With DFT-r2SCAN, we obtain for Bi3ScO6 [R-3] a G of 36 GPa and a Young's modulus E of 92 GPa. With DFT-r2SCAN, we obtain for Bi2O2S [Pnnm] a G of 30 GPa and a Young's modulus E of 77 GPa. Calculations on Fe6CoGe [R-3m] with DFT-r2SCAN yield a G of 70 GPa and a Young's modulus E of 185 GPa. With DFT-r2SCAN, we obtain for Sc5Se6 [C2/m] a G of 49 GPa and a Young's modulus E of 119 GPa. Calculations on Y$_{5}$Ti$_{3}$N$_{8}$ [R-3m] with DFT-r2SCAN yield a G of 147 GPa and a Young's modulus E of 355 GPa. Calculations on Sc$_{5}$Si$_{6}$ [Cmmm] with r2SCAN+rVV10 yield a G of 71 GPa and a Young's modulus E of 175 GPa. With DFT-r2SCAN, we obtain for Mg$_{30}$CdZnO$_{32}$ [P4/mmm] a G of 127 GPa and a Young's modulus E of 303 GPa. Calculations on Mg$_{8}$In [I4/mmm] with DFT-r2SCAN yield a G of 24 GPa and a Young's modulus E of 60 GPa. With DFT-PBEsol, we obtain for Y4AsTe3 [Cmmm] a G of 36 GPa and a Young's modulus E of 92 GPa. With DFT-r2SCAN, we obtain for Zr$_{2}$Cd$_{3}$ [I4/mmm] a G of 44 GPa and a Young's modulus E of 114 GPa. With DFT-r2SCAN, we obtain for FeAl$_{4}$Si [I4/mcm] a G of 68 GPa and a Young's modulus E of 170 GPa. Calculations on CaScSbTe [P6$_{3}$mc] with r2SCAN+rVV10 yield a G of 33 GPa and a Young's modulus E of 83 GPa. With DFT-r2SCAN, we obtain for Cu$_{2}$HgSiS$_{4}$ [I-42m] a G of 30 GPa and a Young's modulus E of 81 GPa. Calculations on CuMg30MnO32 [P4/mmm] with r2SCAN+U yield a G of 121 GPa and a Young's modulus E of 293 GPa. Calculations on InTe [I4/mcm] with DFT-PBEsol yield a G of 17 GPa and a Young's modulus E of 41 GPa. Calculations on Al4SnO7 [Pmn21] with DFT-r2SCAN yield a G of 37 GPa and a Young's modulus E of 91 GPa.